With r2SCAN meta-GGA, we obtain for tungsten dioxide (Fm3̄m, No. 225) (under biaxial strain of +1% in the (001) plane, other dimensions fixed) (remark: without LO-TO splitting) a highest-frequency Γ mode without LO–TO splitting of 546 cm^-1.

Calculations on MgCdSnSeS₂ (Cm, No. 8) with DFT (PBEsol) yield a formation energy from the elements of -0.77 eV per atom.